First-principles data

Na3PO4 (Pnma, no. 62) | HSE06, on the structure from r2SCAN+rVV10 | high-frequency dielectric constant (HSE06): 2.11